Computed values

Zn(N(CH3)2)(C2H5) adsorbed on Mo(110); detailed balance with unit sticking on rev-vdW-DF2 (remark: this method missed its lab check on binding energies); log10 k_des (s⁻¹) at 200 °C -10.5; log10 k_des (s⁻¹) at 300 °C -5.7; log10 k_des (s⁻¹) at 400 °C -2.3
HCl adsorbed on Al-terminated θ-CuAl2(001); detailed balance with unit sticking on RPBE//rev-vdW-DF2 (remark: the same calculation in rev-vdW-DF2 missed its lab check on binding energies; some starts fell apart, so it may be short-lived); log10 k_des (s⁻¹) at 200 °C 13.8; log10 k_des (s⁻¹) at 300 °C 13.8; log10 k_des (s⁻¹) at 400 °C 13.8
adsorbed MoF4 on Si-terminated Mo5Si3(110); detailed balance with unit sticking on r2SCAN+rVV10//rev-vdW-DF2 (remark: the same calculation in rev-vdW-DF2 missed its lab check on binding energies); log10 k_des (s⁻¹) at 200 °C -6.9; log10 k_des (s⁻¹) at 300 °C -2.4; log10 k_des (s⁻¹) at 400 °C 0.8
CH3CCH adsorbed on the Ru(10-11) surface; detailed balance with unit sticking on optB88-vdW//rev-vdW-DF2 (remark: the same calculation in rev-vdW-DF2 missed its lab check on binding energies); log10 k_des (s⁻¹) at 200 °C -15.7; log10 k_des (s⁻¹) at 300 °C -10.0; log10 k_des (s⁻¹) at 400 °C -6.0